When KBaMnFeVO5(PO4) [C2/m] is calculated with r2SCAN+U, the highest magnetic moment on any atom is 3.96 Bohr magnetons, the J_s is 0.00 T and the lowest energy among non-FM spin configurations, referenced to FM is -79 meV per magnetic atom.
When TiMnSb [P4/nmm, No. 129] is calculated with r2SCAN meta-GGA, the highest magnetic moment on any atom is 3.53 Bohr magnetons, the J_s is 0.00 T, the abs(P(E_F)) is 0.00 % and the lowest energy among non-FM spin configurations, referenced to FM is -22 meV per magnetic atom.
When BiCuNi2O6 [Pnma, No. 62] is calculated with r2SCAN+U+rVV10, the highest magnetic moment on any atom is 1.76 Bohr magnetons and the J_s is 0.62 T.
When Al2RuVO6 [R3, No. 146] is calculated with r2SCAN+U, the highest magnetic moment on any atom is 1.55 Bohr magnetons and the J_s is 0.12 T.
We ran r2SCAN+U on Fe3MoO6 [Cm, No. 8] and found that its highest magnetic moment on any atom is 3.92 Bohr magnetons, its J_s is 0.20 T and its lowest energy among non-FM spin configurations, referenced to FM is -250 meV per magnetic atom.
We ran DFT-LDA on V2NiIn5 [P4/mbm, No. 127] and found that its highest magnetic moment on any atom is 1.62 Bohr magnetons, its J_s is 0.00 T, its abs(P(E_F)) is 0.00 % and its lowest energy among non-FM spin configurations, referenced to FM is -76 meV per magnetic atom.
We ran r2SCAN meta-GGA on CuPd2F6 [Pbca, No. 61] and found that its highest magnetic moment on any atom is 1.35 Bohr magnetons, its J_s is 0.00 T and its lowest energy among non-FM spin configurations, referenced to FM is -74 meV per magnetic atom.
When Cr2CoP3 [Pnma, No. 62] is calculated with r2SCAN meta-GGA, the highest magnetic moment on any atom is 1.88 Bohr magnetons, the J_s is 0.00 T, the abs(P(E_F)) is 0.00 % and the lowest energy among non-FM spin configurations, referenced to FM is -18 meV per magnetic atom.
When CuNiHfO4 [P4122, No. 91] is calculated with r2SCAN+U, the highest magnetic moment on any atom is 1.64 Bohr magnetons, the J_s is 0.00 T and the lowest energy among non-FM spin configurations, referenced to FM is -20 meV per magnetic atom.
We ran r2SCAN+rVV10 on GeTaWS7 [P2/m, No. 10] (remark: the magnetic order is undecided) and found that its highest magnetic moment on any atom is 0.26 Bohr magnetons, its J_s is 0.00 T, its abs(P(E_F)) is 0.00 % and its lowest energy among non-FM spin configurations, referenced to FM is -3 meV per magnetic atom.
When Li8Mn3Ge4O15 [Cm] is calculated with r2SCAN+U (remark: the magnetic order is undecided), the highest magnetic moment on any atom is 3.91 Bohr magnetons, the J_s is 0.17 T and the lowest energy among non-FM spin configurations, referenced to FM is -172 meV per magnetic atom.
When MgAlVO4 [Cmcm] is calculated with r2SCAN meta-GGA, the highest magnetic moment on any atom is 1.51 Bohr magnetons, the J_s is 0.00 T and the lowest energy among non-FM spin configurations, referenced to FM is -51 meV per magnetic atom.
When MoMnC [P2/m, No. 10] is calculated with r2SCAN meta-GGA, the highest magnetic moment on any atom is 2.84 Bohr magnetons, the J_s is 0.00 T, the abs(P(E_F)) is 0.00 % and the lowest energy among non-FM spin configurations, referenced to FM is -87 meV per magnetic atom.
When Mn2NF [Cmmm, No. 65] is calculated with r2SCAN meta-GGA, the highest magnetic moment on any atom is 4.27 Bohr magnetons, the J_s is 0.01 T, the abs(P(E_F)) is 11 % and the lowest energy among non-FM spin configurations, referenced to FM is -187 meV per magnetic atom.
We ran r2SCAN meta-GGA on CdCoCr4S8 [F-43m, No. 216] and found that its highest magnetic moment on any atom is 2.74 Bohr magnetons, its J_s is 0.41 T and its lowest energy among non-FM spin configurations, referenced to FM is -44.5 meV per magnetic atom.
We ran r2SCAN meta-GGA on Ti4Mn2SiC5 [P63/mmc, No. 194] and found that its highest magnetic moment on any atom is 1.93 Bohr magnetons, its J_s is 0.00 T, its abs(P(E_F)) is 0.00 % and its lowest energy among non-FM spin configurations, referenced to FM is -22 meV per magnetic atom.
When Ni3Mo5Cl24 [P-31m, No. 162] is calculated with r2SCAN+U+rVV10 (remark: the magnetic order is undecided), the highest magnetic moment on any atom is 2.06 Bohr magnetons, the J_s is 0.18 T and the lowest energy among non-FM spin configurations, referenced to FM is -60 meV per magnetic atom.
We ran r2SCAN+rVV10 on AuScTe3 [P63/mmc, No. 194] and found that its highest magnetic moment on any atom is 0.23 Bohr magnetons, its J_s is 0.00 T, its abs(P(E_F)) is 0.00 % and its lowest energy among non-FM spin configurations, referenced to FM is -6 meV per magnetic atom.
When CuMgV2O6 [P21/c, No. 14] is calculated with r2SCAN+U, the highest magnetic moment on any atom is 0.79 Bohr magnetons.
When HfNbSe4 [P63/mmc, No. 194] is calculated with r2SCAN+rVV10 (remark: the magnetic order is undecided), the highest magnetic moment on any atom is 0.58 Bohr magnetons, the J_s is 0.07 T, the abs(P(E_F)) is 70 % and the lowest energy among non-FM spin configurations, referenced to FM is 0.0 meV per magnetic atom.
We ran r2SCAN+U on Cu3(BO3)2 (tricopper diborate) [P-62m, No. 189] (remark: the magnetic order is undecided) and found that its highest magnetic moment on any atom is 0.70 Bohr magnetons, its J_s is 0.07 T and its lowest energy among non-FM spin configurations, referenced to FM is -7 meV per magnetic atom.
When CoMoN2 [P63/mmc] is calculated with r2SCAN meta-GGA (remark: the magnetic order is undecided), the highest magnetic moment on any atom is 2.37 Bohr magnetons and the J_s is 0.00 T.
When ZrRu2O7 [P21, No. 4] is calculated with r2SCAN+rVV10, the highest magnetic moment on any atom is 1.08 Bohr magnetons and the J_s is 0.00 T.
We ran HSE06 hybrid DFT on KCoO2 [P4/nmm] and found that its highest magnetic moment on any atom is 2.76 Bohr magnetons, its J_s is 0.00 T and its lowest energy among non-FM spin configurations, referenced to FM is -100 meV per magnetic atom.
When FeInZr2AsO5 [P21/c, No. 14] is calculated with r2SCAN meta-GGA, the highest magnetic moment on any atom is 2.73 Bohr magnetons, the J_s is 0.00 T, the abs(P(E_F)) is 0.00 % and the lowest energy among non-FM spin configurations, referenced to FM is -77 meV per magnetic atom.
When Fr2NiFeO4 [P21/m, No. 11] is calculated with r2SCAN+U, the highest magnetic moment on any atom is 3.63 Bohr magnetons, the J_s is 0.00 T and the lowest energy among non-FM spin configurations, referenced to FM is -398 meV per magnetic atom.
We ran r2SCAN meta-GGA on Lu2RuO6 [I41/acd] and found that its highest magnetic moment on any atom is 0.77 Bohr magnetons, its J_s is 0.00 T and its lowest energy among non-FM spin configurations, referenced to FM is -50 meV per magnetic atom.
When InRhTiO5 [R3m, No. 160] is calculated with r2SCAN meta-GGA (remark: the magnetic order is undecided), the highest magnetic moment on any atom is 0.12 Bohr magnetons, the J_s is 0.03 T and the abs(P(E_F)) is 62 %.
We ran r2SCAN+rVV10 on VBS3 [R-3, No. 148] (remark: the magnetic order is undecided) and found that its highest magnetic moment on any atom is 1.67 Bohr magnetons and its J_s is 0.00 T.
We ran HSE06 hybrid DFT on BeMnAlBO6 [C2, No. 5] and found that its highest magnetic moment on any atom is 2.61 Bohr magnetons, its J_s is 0.00 T and its lowest energy among non-FM spin configurations, referenced to FM is -5 meV per magnetic atom.
When FeRhSi [Pnma, No. 62] is calculated with r2SCAN meta-GGA (remark: the magnetic order is undecided), the highest magnetic moment on any atom is 2.98 Bohr magnetons, the J_s is 0.00 T, the abs(P(E_F)) is 0.00 % and the lowest energy among non-FM spin configurations, referenced to FM is -1 meV per magnetic atom.
When MnGa2Si3 [P2, No. 3] is calculated with r2SCAN meta-GGA, the highest magnetic moment on any atom is 1.79 Bohr magnetons, the J_s is 0.03 T and the abs(P(E_F)) is 5 %.